Relaxed structures from a DFT study of these cases:
- an O vacancy with added Cl near the interface of monoclinic HfO2(001) on amorphous SiO2
- an O vacancy near the interface of monoclinic HfO2(001) on amorphous SiO2

They can include metastable forms and reference structures, such as a clean host or a free molecule. Learned potentials proposed many of the starting structures, and made any amorphous part.

A periodic cell (ClHf50O177Si39, charge +1), relaxed in r2SCAN:
267
Lattice="11.4649 0 0 0.1224 11.5557 0 0 0 26.6217" pbc="T T T"
O 10.496 1.864 0.115
O 0.535 4.101 0.061
O 2.914 8.657 0.146
O 7.957 8.841 0.107
O 3.455 11.336 0.088
O 1.186 6.754 0.233
O 6.179 4.165 0.279
O 2.799 2.312 0.511
O 9.671 5.342 0.53
O 0.617 9.341 0.547
O 7.482 0.27 0.628
Hf 5.712 11.421 0.634
O 5.471 7.01 0.818
Hf 3.553 6.794 1.006
Hf 10.017 9.048 0.984
Hf 0.796 2.268 1.218
Hf 7.775 4.532 1.222
Hf 9.147 0.819 1.408
Hf 4.747 3.208 1.35
Hf 0.147 5.611 1.583
Hf 2.432 10.138 1.567
Hf 6.843 8.03 1.678
O 1.209 0.35 1.786
O 8.328 2.727 1.801
O 3.625 4.896 1.753
O 5.856 9.766 1.879
O 10.657 7.394 2.017
O 5.501 1.487 2.349
O 10.158 10.73 2.427
O 0.936 3.812 2.541
O 7.777 6.209 2.458
O 3.318 8.403 2.608
O 10.836 1.79 2.748
O 8.635 8.72 2.738
O 6.318 4.077 2.801
O 1.723 6.322 2.803
O 3.872 11.013 2.796
O 3.579 2.891 3.238
O 10.358 5.166 3.247
O 8.173 0.607 3.303
O 1.267 9.785 3.295
O 5.941 7.65 3.523
Hf 0.239 0.049 3.662
Hf 7.165 2.348 3.66
Hf 2.656 4.658 3.68
Hf 9.524 7.02 3.714
Hf 4.866 9.403 3.748
Hf 4.002 1.099 4.021
Hf 10.886 3.397 4.144
Hf 6.352 5.74 4.149
Hf 1.796 7.978 4.129
Hf 8.707 10.352 4.107
O 1.96 0.845 4.412
O 4.347 5.487 4.439
O 8.875 3.101 4.489
O 6.69 10.099 4.456
O 11.25 7.614 4.585
O 5.898 1.369 5.035
O 1.333 3.692 5.083
O 8.245 5.985 5.108
O 10.587 10.601 5.09
O 3.675 8.308 5.176
O 11.168 1.52 5.358
O 6.615 3.841 5.355
O 2.087 6.143 5.386
O 8.981 8.449 5.401
O 4.401 10.774 5.362
O 3.623 2.08 5.91
O 1.395 9.026 5.939
O 10.52 4.438 5.957
O 8.321 11.337 5.966
O 5.992 6.649 6.062
Hf 1.619 1.796 6.275
Hf 8.5 4.117 6.313
Hf 3.959 6.454 6.335
Hf 6.318 11.015 6.281
Hf 10.882 8.703 6.355
Hf 9.938 0.471 6.74
Hf 5.351 2.804 6.679
Hf 0.793 5.15 6.735
Hf 3.128 9.722 6.748
Hf 7.724 7.422 6.783
O 4.364 4.583 7.045
O 8.979 2.273 7.101
O 6.747 9.203 7.121
O 2.138 11.499 7.052
O 11.351 6.954 7.249
O 6.249 1.102 7.657
O 1.655 3.443 7.663
O 8.604 5.734 7.739
O 10.929 10.331 7.73
O 4.041 8.033 7.784
O 7.046 3.694 7.945
O 4.814 10.584 7.947
O 0.127 1.351 7.974
O 2.471 6.022 7.98
O 9.378 8.287 8.113
O 4.319 2.498 8.532
O 2.03 9.378 8.538
O 8.905 0.161 8.621
O 11.188 4.84 8.586
O 6.72 7.15 8.691
Hf 7.927 1.951 8.883
Hf 3.384 4.329 8.863
Hf 1.095 11.161 8.899
Hf 5.71 8.899 8.965
Hf 10.284 6.626 9.083
Hf 4.798 0.643 9.239
Hf 0.113 3.02 9.285
Hf 7.167 5.297 9.358
Hf 2.543 7.613 9.433
Hf 9.43 9.896 9.471
O 2.742 0.362 9.614
O 5.152 5.017 9.696
O 9.631 2.621 9.761
O 7.421 9.663 9.794
O 0.558 7.208 9.999
O 2.029 3.326 10.192
O 6.642 0.902 10.263
O 9.008 5.519 10.338
O 4.46 7.853 10.396
O 11.336 10.222 10.381
O 7.343 3.395 10.502
O 2.893 5.682 10.53
O 0.446 1.189 10.609
O 5.11 10.295 10.59
O 9.763 8.062 10.873
O 4.382 1.67 11.013
O 2.188 8.883 11.126
Hf 2.43 1.612 11.193
O 11.248 3.977 11.177
O 9.039 10.941 11.33
Hf 9.206 3.769 11.532
Hf 4.782 5.933 11.535
O 6.788 6.192 11.457
Hf 7.032 10.557 11.67
Hf 6.156 2.302 11.799
Hf 0.217 8.308 11.823
Hf 10.649 0.189 11.888
Hf 1.518 4.731 11.961
Hf 3.905 9.31 12.004
O 5.04 3.979 12.302
Hf 8.386 7.115 12.429
O 9.449 1.881 12.495
O 1.548 6.787 12.483
O 7.419 8.84 12.456
Cl 2.39 11.315 12.683
O 2.535 3.015 12.758
O 7.178 0.768 12.885
O 4.261 7.495 12.901
O 9.381 5.078 13.027
O 7.529 3.235 13.088
O 11.358 10.01 13.054
O 5.215 10.704 13.104
O 3.32 5.311 13.155
O 10.554 7.183 13.276
O 4.785 1.866 13.538
Si 3.948 3.509 13.465
Si 8.21 1.857 13.601
O 0.47 4.799 13.607
Si 2.808 6.919 13.576
O 11.126 0.794 13.746
O 2.353 8.699 13.797
Si 10.621 5.637 13.946
Si 4.903 0.343 14.221
O 7.947 6.838 14.353
Si 11.453 10.955 14.468
O 4.053 3.795 15.007
O 3.59 0.083 15.097
O 8.208 1.73 15.216
O 2.543 6.819 15.207
O 6.081 0.322 15.313
Si 2.015 8.364 15.392
O 10.23 10.433 15.366
O 10.434 5.354 15.523
O 1.246 11.071 15.46
O 0.446 8.432 15.769
Si 8.076 7.143 15.924
O 9.262 8.216 16.142
Si 2.709 10.947 16.128
Si 6.892 1.405 16.189
Si 10.532 9.139 16.308
O 2.905 9.349 16.307
O 6.001 2.743 16.46
Si 4.57 3.528 16.5
O 6.679 7.699 16.465
O 8.5 5.956 16.977
O 4.662 5.001 17.125
Si 10.04 5.46 17.096
O 3.404 2.656 17.192
O 2.763 0.088 17.55
O 7.23 0.705 17.6
O 4.44 7.643 17.646
O 11.163 6.473 17.726
Si 5.945 8.257 17.778
O 10.718 9.66 17.805
O 6.225 9.851 17.773
Si 3.968 6.136 18.049
O 10.061 4.194 18.137
O 2.358 6.044 18.061
Si 2.884 1.552 18.234
Si 7.058 10.988 18.59
O 1.4 1.898 18.749
Si 0.926 6.271 18.783
Si 10.151 10.395 19.126
O 8.53 10.511 19.1
O 6.485 7.716 19.22
O 10.769 0.27 19.255
O 3.977 1.498 19.403
O 4.617 5.841 19.503
Si 10.632 4.146 19.688
O 0.558 4.982 19.687
O 1.021 7.596 19.673
O 6.081 11.341 19.831
Si 0.329 1.371 19.851
Si 5.96 6.489 20.133
O 10.887 2.65 20.216
O 7.179 5.448 20.282
O 10.659 9.457 20.344
Si 4.821 0.706 20.525
O 1.843 9.915 20.471
Si 0.656 8.807 20.639
O 9.633 4.825 20.764
O 1.173 0.814 21.13
O 5.681 1.782 21.35
O 3.827 11.452 21.414
Si 8.197 4.986 21.456
Si 2.237 11.095 21.526
O 5.479 6.904 21.63
O 7.651 3.555 22.044
O 5.142 4.243 22.012
O 0.622 8.336 22.185
Si 6.142 2.995 22.283
Si 5.016 5.733 22.649
O 8.24 6.133 22.632
O 1.804 10.537 23.009
O 3.532 5.89 23.194
Si 0.822 9.296 23.463
O 5.997 2.406 23.797
O 6.008 5.793 23.928
Si 7.405 6.574 23.969
O 10.868 9.828 24.002
O 7.14 8.144 24.239
O 10.132 0.708 24.337
O 11.204 3.01 24.426
O 1.738 4.626 24.389
O 8.336 10.376 24.488
O 3.506 1.432 24.576
Si 3.227 5.168 24.616
O 1.415 8.398 24.657
O 10.765 5.552 24.761
Si 9.852 10.763 24.813
Si 4.802 2.412 24.861
O 4.171 3.885 24.955
Si 0.34 4.369 25.069
Si 11.082 1.632 25.21
O 8.195 6.026 25.282
Si 7.309 9.392 25.272
O 1.12 1.097 25.684
O 5.983 10.2 25.692
O 3.452 6.192 25.788
Si 9.723 6.25 25.771
Si 2.756 1.104 25.975
O 10.166 7.763 26.014
Si 1.415 8.237 26.245
O 5.241 1.822 26.331
O 9.996 10.788 26.438

A periodic cell (ClHf50O177Si39, net moment 1 μB), relaxed in r2SCAN:
267
Lattice="11.4649 0 0 0.1224 11.5557 0 0 0 26.6217" pbc="T T T"
O 10.495 1.864 0.117
O 0.529 4.103 0.065
O 7.951 8.838 0.107
O 3.454 11.337 0.085
O 1.175 6.755 0.226
O 2.907 8.657 0.15
O 6.184 4.169 0.276
O 2.795 2.314 0.508
O 9.666 5.347 0.524
O 7.48 0.268 0.63
O 0.61 9.344 0.55
Hf 5.708 11.425 0.653
O 5.458 7.013 0.83
Hf 3.539 6.796 1.026
Hf 10.011 9.05 0.992
Hf 0.793 2.268 1.226
Hf 7.776 4.531 1.229
Hf 9.143 0.821 1.417
Hf 4.752 3.212 1.357
Hf 0.144 5.613 1.59
Hf 2.431 10.141 1.575
O 3.622 4.892 1.747
Hf 6.838 8.027 1.686
O 1.207 0.352 1.783
O 8.328 2.726 1.798
O 5.859 9.767 1.879
O 10.651 7.394 2.011
O 5.501 1.484 2.342
O 10.156 10.73 2.424
O 0.936 3.813 2.542
O 7.775 6.209 2.457
O 3.319 8.407 2.61
O 10.834 1.79 2.746
O 8.633 8.721 2.737
O 6.315 4.074 2.797
O 1.732 6.326 2.79
O 3.878 11.017 2.788
O 3.589 2.897 3.241
O 10.361 5.17 3.246
O 8.175 0.611 3.306
O 1.27 9.791 3.296
O 5.945 7.655 3.529
Hf 0.236 0.054 3.671
Hf 7.164 2.351 3.671
Hf 2.656 4.66 3.687
Hf 9.523 7.024 3.723
Hf 4.867 9.408 3.757
Hf 4 1.1 4.03
Hf 1.798 7.981 4.139
Hf 8.702 10.353 4.119
Hf 10.886 3.397 4.154
Hf 6.352 5.74 4.158
O 1.958 0.852 4.403
O 4.347 5.495 4.429
O 8.874 3.108 4.481
O 6.687 10.107 4.454
O 11.252 7.619 4.576
O 5.897 1.373 5.03
O 1.336 3.696 5.08
O 8.249 5.988 5.105
O 10.588 10.605 5.087
O 3.68 8.313 5.175
O 11.168 1.524 5.35
O 6.615 3.843 5.347
O 2.088 6.145 5.377
O 8.984 8.451 5.397
O 4.398 10.783 5.356
O 3.622 2.071 5.914
O 1.398 9.02 5.939
O 10.521 4.433 5.958
O 8.319 11.328 5.971
O 5.994 6.641 6.062
Hf 1.617 1.795 6.285
Hf 8.497 4.115 6.322
Hf 3.958 6.456 6.341
Hf 6.313 11.018 6.296
Hf 10.883 8.705 6.364
Hf 5.349 2.808 6.69
Hf 0.796 5.151 6.742
Hf 9.936 0.475 6.752
Hf 7.728 7.421 6.793
Hf 3.134 9.726 6.76
O 4.353 4.582 7.032
O 2.127 11.493 7.036
O 8.965 2.271 7.087
O 6.748 9.196 7.108
O 11.349 6.951 7.238
O 6.246 1.108 7.65
O 1.655 3.442 7.657
O 8.612 5.727 7.735
O 10.935 10.326 7.725
O 4.047 8.028 7.781
O 7.026 3.703 7.932
O 4.819 10.585 7.939
O 0.124 1.356 7.959
O 2.468 6.025 7.972
O 9.385 8.285 8.108
O 4.325 2.512 8.544
O 2.04 9.381 8.538
O 8.928 0.168 8.62
O 11.202 4.844 8.588
O 6.735 7.148 8.688
Hf 7.918 1.959 8.894
Hf 3.388 4.331 8.869
Hf 1.096 11.169 8.904
Hf 5.722 8.902 8.97
Hf 10.29 6.626 9.088
Hf 4.817 0.648 9.261
Hf 0.123 3.015 9.294
Hf 7.172 5.289 9.363
Hf 2.554 7.614 9.435
Hf 9.435 9.903 9.477
O 2.744 0.358 9.587
O 9.64 2.637 9.749
O 5.157 5.024 9.693
O 7.43 9.666 9.776
O 0.565 7.216 9.989
O 2.041 3.337 10.188
O 6.723 0.841 10.262
O 9.016 5.526 10.335
O 4.473 7.847 10.389
O 11.355 10.212 10.383
O 7.37 3.398 10.494
O 2.897 5.688 10.526
O 0.437 1.181 10.592
O 5.11 10.291 10.581
O 9.773 8.056 10.873
O 4.41 1.573 11.06
O 2.2 8.876 11.124
Hf 2.446 1.597 11.177
O 11.261 3.975 11.181
O 9.062 10.934 11.327
Hf 9.212 3.774 11.533
Hf 4.786 5.931 11.537
O 6.793 6.192 11.462
Hf 7.029 10.605 11.657
Hf 6.175 2.277 11.784
Hf 0.231 8.309 11.821
Hf 10.661 0.189 11.888
Hf 1.534 4.718 11.96
Hf 3.919 9.328 11.998
O 5.035 3.958 12.278
Hf 8.383 7.141 12.417
O 7.426 8.849 12.436
O 9.47 1.888 12.488
O 1.549 6.776 12.469
Cl 2.387 11.297 12.684
O 2.543 3.004 12.758
O 7.214 0.757 12.912
O 4.255 7.508 12.899
O 9.394 5.093 13.024
O 7.558 3.242 13.078
O 3.332 5.318 13.145
O 11.354 10.002 13.056
O 5.207 10.699 13.118
O 10.571 7.197 13.289
Si 3.967 3.475 13.453
O 4.795 1.867 13.559
Si 8.231 1.866 13.599
O 0.481 4.799 13.611
Si 2.805 6.917 13.565
O 11.103 0.782 13.77
O 2.309 8.68 13.797
Si 10.634 5.646 13.936
Si 4.9 0.34 14.222
O 7.96 6.854 14.358
Si 11.444 10.936 14.466
O 4.062 3.807 14.993
O 3.587 0.094 15.11
O 8.208 1.748 15.224
O 2.556 6.808 15.205
O 6.077 0.318 15.321
Si 2.01 8.346 15.392
O 10.23 10.399 15.371
O 10.448 5.362 15.522
O 1.236 11.047 15.464
O 0.451 8.403 15.811
Si 8.077 7.133 15.927
Si 2.703 10.935 16.119
Si 6.891 1.407 16.181
O 9.258 8.203 16.201
Si 10.536 9.121 16.325
O 2.912 9.338 16.294
O 5.992 2.739 16.469
Si 4.559 3.522 16.485
O 6.677 7.682 16.476
O 8.491 5.928 16.968
O 4.642 4.987 17.135
Si 10.036 5.452 17.086
O 3.389 2.643 17.169
O 2.743 0.073 17.549
O 7.231 0.706 17.597
O 4.434 7.638 17.646
O 11.142 6.471 17.742
Si 5.939 8.252 17.776
O 10.727 9.665 17.818
O 6.222 9.847 17.772
Si 3.955 6.132 18.046
O 10.067 4.183 18.13
O 2.343 6.049 18.063
Si 2.874 1.542 18.216
Si 7.056 10.989 18.581
O 1.395 1.897 18.745
Si 0.912 6.275 18.786
Si 10.146 10.398 19.13
O 8.525 10.51 19.1
O 6.47 7.72 19.226
O 10.759 0.276 19.264
O 3.97 1.495 19.385
O 4.597 5.845 19.505
Si 10.626 4.147 19.683
O 0.55 4.987 19.696
O 1.009 7.6 19.677
Si 0.326 1.375 19.849
O 6.079 11.344 19.825
Si 5.941 6.491 20.133
O 10.888 2.655 20.221
O 7.159 5.447 20.279
O 10.652 9.466 20.356
Si 4.815 0.711 20.51
O 1.838 9.919 20.47
Si 0.649 8.813 20.642
O 9.616 4.823 20.752
O 1.171 0.819 21.129
O 5.669 1.793 21.335
Si 8.183 4.991 21.449
O 3.824 11.457 21.404
Si 2.235 11.099 21.523
O 5.464 6.907 21.631
O 7.637 3.561 22.042
O 5.127 4.247 22.015
O 0.624 8.34 22.187
Si 6.128 2.999 22.28
O 8.231 6.144 22.618
Si 5.007 5.737 22.655
O 1.806 10.541 23.005
O 3.525 5.898 23.205
Si 0.82 9.303 23.466
O 5.986 2.402 23.789
O 6.009 5.796 23.925
Si 7.403 6.583 23.964
O 10.863 9.838 23.991
O 7.129 8.152 24.236
O 10.125 0.712 24.339
O 11.201 3.012 24.429
O 1.737 4.623 24.394
O 8.332 10.375 24.487
O 3.5 1.437 24.577
Si 3.223 5.173 24.628
O 1.411 8.409 24.661
O 10.767 5.555 24.759
Si 9.847 10.765 24.814
Si 4.797 2.413 24.864
O 4.174 3.891 24.948
Si 0.337 4.37 25.075
Si 11.08 1.633 25.214
O 8.201 6.033 25.266
Si 7.301 9.397 25.278
O 1.117 1.092 25.675
O 5.98 10.208 25.695
O 3.447 6.194 25.799
Si 9.724 6.258 25.769
Si 2.752 1.105 25.978
O 10.164 7.772 26.006
O 5.24 1.827 26.33
Si 1.408 8.241 26.25
O 9.994 10.787 26.436

A periodic cell (ClHf50O177Si39, charge -2, net moment 1 μB), relaxed in r2SCAN:
267
Lattice="11.4649 0 0 0.1224 11.5557 0 0 0 26.6217" pbc="T T T"
O 10.536 1.807 0.085
O 0.524 4.129 0.067
O 2.879 8.658 0.087
O 7.935 8.824 0.079
O 3.472 11.314 0.072
O 1.195 6.738 0.201
O 6.117 4.194 0.267
O 2.747 2.28 0.425
O 9.619 5.309 0.528
O 0.577 9.313 0.516
O 7.451 0.262 0.58
Hf 5.69 11.417 0.673
O 5.426 7.022 0.779
Hf 3.506 6.788 0.973
Hf 9.986 9.028 0.97
Hf 7.724 4.506 1.216
Hf 0.814 2.252 1.292
Hf 9.148 0.801 1.371
Hf 4.713 3.199 1.364
Hf 2.41 10.116 1.548
Hf 0.11 5.593 1.576
O 1.17 0.291 1.736
O 8.25 2.694 1.748
O 3.586 4.89 1.714
Hf 6.814 7.996 1.667
O 5.87 9.748 1.871
O 10.626 7.381 1.989
O 5.463 1.46 2.335
O 7.736 6.176 2.448
O 10.122 10.687 2.371
O 0.895 3.876 2.549
O 3.308 8.38 2.556
O 10.631 1.763 2.683
O 8.604 8.683 2.708
O 6.27 4.039 2.793
O 1.709 6.328 2.777
O 3.869 10.991 2.751
O 8.116 0.562 3.25
O 3.513 2.864 3.191
O 10.315 5.149 3.23
O 1.255 9.766 3.265
O 5.899 7.612 3.489
Hf 0.235 0.093 3.605
Hf 7.156 2.311 3.648
Hf 2.609 4.651 3.674
Hf 9.499 6.992 3.704
Hf 4.847 9.382 3.729
Hf 3.98 1.077 4.013
Hf 10.879 3.343 4.109
Hf 1.771 7.975 4.107
Hf 8.688 10.329 4.075
Hf 6.323 5.71 4.155
O 1.984 0.759 4.429
O 4.324 5.434 4.434
O 6.668 10.046 4.442
O 8.847 3.069 4.466
O 11.23 7.584 4.551
O 5.879 1.348 5.009
O 10.563 10.595 5.031
O 1.33 3.658 5.068
O 8.226 5.961 5.102
O 3.654 8.285 5.137
O 11.169 1.507 5.31
O 4.39 10.753 5.321
O 6.605 3.827 5.355
O 2.065 6.111 5.377
O 8.959 8.419 5.364
O 3.611 2.086 5.881
O 10.505 4.401 5.922
O 1.371 8.99 5.914
O 8.291 11.327 5.904
O 5.964 6.639 6.029
Hf 1.608 1.765 6.26
Hf 8.492 4.083 6.313
Hf 3.931 6.417 6.339
Hf 10.858 8.66 6.334
Hf 6.293 10.984 6.269
Hf 9.919 0.432 6.688
Hf 5.335 2.787 6.682
Hf 0.771 5.099 6.736
Hf 3.112 9.696 6.725
Hf 7.712 7.378 6.778
O 2.132 11.472 7.021
O 8.964 2.247 7.077
O 4.392 4.586 7.081
O 6.744 9.166 7.107
O 11.331 6.904 7.225
O 6.22 1.077 7.625
O 1.636 3.399 7.642
O 8.583 5.686 7.745
O 4.021 8.001 7.741
O 10.903 10.303 7.655
O 0.097 1.316 7.925
O 4.793 10.562 7.879
O 7.029 3.659 7.961
O 2.456 5.957 7.991
O 9.359 8.234 8.032
O 8.838 0.097 8.509
O 4.306 2.494 8.501
O 2.022 9.349 8.496
O 11.14 4.755 8.566
O 6.676 7.069 8.664
Hf 7.903 1.889 8.86
Hf 3.369 4.288 8.903
Hf 5.689 8.852 8.94
Hf 1.094 11.151 8.876
Hf 10.243 6.568 9.071
Hf 4.723 0.624 9.236
Hf 0.111 2.949 9.285
Hf 7.112 5.245 9.413
Hf 2.495 7.59 9.43
Hf 9.415 9.859 9.399
O 2.693 0.399 9.576
O 9.618 2.499 9.766
O 5.109 4.91 9.837
O 7.414 9.548 9.754
O 0.549 7.105 9.94
O 2.056 3.231 10.13
O 6.612 0.86 10.226
O 11.324 10.137 10.245
O 4.454 7.697 10.336
O 8.962 5.425 10.379
O 5.058 10.375 10.41
O 7.335 3.317 10.507
O 0.418 1.046 10.56
O 2.829 5.605 10.658
O 9.711 7.949 10.711
O 4.335 1.694 11.036
O 2.23 8.784 11.07
O 11.221 3.886 11.165
O 9.008 10.951 11.166
Hf 2.297 1.549 11.313
Hf 9.225 3.632 11.535
O 6.712 6.16 11.492
Hf 4.705 5.888 11.647
Hf 7.055 10.393 11.633
Hf 0.172 8.297 11.734
Hf 6.158 2.196 11.754
Hf 4.113 9.249 11.822
Hf 10.781 11.545 11.907
Hf 1.583 4.419 12.004
Hf 8.419 7.034 12.374
O 5.038 3.894 12.493
O 7.756 8.829 12.544
Cl 2.728 11.104 12.57
O 9.578 1.719 12.7
O 11.019 9.826 12.772
O 7.202 0.659 12.874
O 2.647 2.856 12.93
O 1.456 7.265 12.895
O 4.155 7.606 13.04
O 7.549 3.096 13.051
O 9.371 4.879 13.066
O 5.415 10.518 13.122
O 10.437 7.049 13.165
O 3.205 5.408 13.271
O 0.328 0.682 13.509
O 4.878 1.625 13.635
Si 8.223 1.735 13.606
Si 4.097 3.115 13.582
O 0.513 4.834 13.581
Si 2.777 6.923 13.689
Si 10.595 5.557 13.887
Si 5.054 0.077 14.279
O 7.954 6.735 14.344
O 1.481 9.866 14.523
Si 0.642 11.283 14.761
O 4 3.579 15.083
O 8.219 1.696 15.241
O 2.541 7.467 15.222
O 3.905 11.209 15.157
O 6.178 0.221 15.424
O 10.678 10.872 15.431
O 10.417 5.275 15.488
O 9.085 8.763 15.542
Si 1.704 8.783 15.701
Si 8.175 7.43 15.756
O 1.433 0.416 15.95
Si 6.941 1.383 16.234
O 0.194 8.512 16.213
Si 10.349 9.487 16.196
O 6.76 7.817 16.427
Si 2.898 11.177 16.408
O 6.046 2.735 16.493
Si 4.672 3.617 16.53
O 4.823 5.194 16.844
O 2.562 9.63 16.811
Si 10.191 5.634 17.042
O 8.88 6.573 16.983
O 3.566 3.022 17.539
O 11.523 6.376 17.576
O 3.443 0.377 17.669
O 7.294 0.771 17.692
O 4.584 7.74 17.716
O 9.979 9.846 17.715
Si 6.118 8.305 17.805
O 6.418 9.883 17.899
Si 4.182 6.183 17.966
O 2.591 6.027 18.126
O 9.995 4.449 18.183
Si 3.084 1.769 18.417
O 1.498 1.813 18.695
Si 7.057 11.114 18.733
Si 1.129 6.255 18.763
O 10.818 0.263 19.201
O 6.684 7.667 19.203
Si 10.009 10.495 19.17
O 4.914 5.694 19.323
O 8.446 10.793 19.53
O 1.127 7.609 19.628
Si 10.683 4.235 19.668
O 0.655 5.001 19.677
Si 0.366 1.384 19.774
O 3.935 1.835 19.776
O 5.89 11.455 19.792
O 10.922 2.686 20.035
Si 6.14 6.421 20.077
O 10.688 9.425 20.179
O 7.362 5.406 20.309
O 1.843 9.973 20.446
Si 0.685 8.827 20.562
Si 4.788 0.812 20.684
O 9.782 4.815 20.888
O 1.142 0.86 21.114
Si 8.322 4.978 21.54
O 5.509 6.828 21.522
Si 2.192 11.137 21.538
O 3.784 11.499 21.497
O 5.821 1.683 21.555
O 5.229 4.189 21.976
O 7.751 3.557 22.133
O 0.595 8.362 22.108
Si 6.243 2.99 22.388
Si 5.042 5.689 22.581
O 8.291 6.16 22.672
O 1.726 10.549 22.989
O 3.548 5.838 23.1
Si 0.749 9.293 23.425
O 6.068 2.498 23.921
O 6.013 5.795 23.867
O 10.772 9.805 23.91
Si 7.396 6.593 23.984
O 7.11 8.158 24.222
O 10.128 0.703 24.312
O 11.333 2.944 24.428
O 1.685 4.751 24.36
O 8.28 10.396 24.459
O 3.556 1.402 24.558
Si 3.207 5.198 24.568
O 1.339 8.394 24.614
O 10.666 5.446 24.741
Si 9.806 10.765 24.773
Si 4.795 2.432 24.902
O 4.104 3.882 24.894
Si 0.334 4.349 25.083
Si 11.147 1.559 25.206
O 8.139 6.025 25.303
Si 7.27 9.409 25.274
O 1.147 0.874 25.525
O 3.481 6.239 25.707
O 5.939 10.194 25.687
Si 9.685 6.206 25.773
Si 2.735 1.044 25.926
O 10.153 7.713 25.98
Si 1.378 8.224 26.213
O 5.222 1.846 26.363
O 9.972 10.749 26.385
